Simulation summary

With r2SCAN ΔSCF on r2SCAN+rVV10 geometries, we obtain for a surface Cu atom (bonded to 3 Cu, and to C of the adsorbate; 1.9 Å above the adsorbate-free surface's top heavy atom) beside the adsorbed product of the step AlMe* → Al* + Me* (earlier: AlMe3 monomer dissociates at its bond to Me, then the fragment gives Me to the face) on clean Cu(111) (coverage 1.14 per nm²) (remark: its lab check passed, but had no case like this; the product may have lower forms) a Cu 2p3/2 core-level binding energy relative to E<sub>F</sub> (calibrated against one experimental peak) of 932.09 eV, a Cu 2p3/2 core-level shift with respect to the substrate line of -0.72 eV, an initial-state Cu 2p3/2 chemical shift referenced to the substrate signal of -0.75 eV and a final-state term of ΔE<sub>B</sub>(Cu 2p3/2) relative to the substrate peak of 0.03 eV.